Computed values

When a (110) slab of Mg-Zr-Ni compound MgZrNi2 (Fm-3m) (4.4-Å-thick slab) is calculated with SevenNet-0 (machine-learned potential), the surface energy σ is 1.20 J/m2. We ran HISS on a (11-20) slab of Cu-Al compound Cu3Al (P3m1) (4.0-Å-thick slab) (remark: doubtful: it includes the strain energy of another functional's geometry) and found that its surface energy σ is 1.46 J/m2.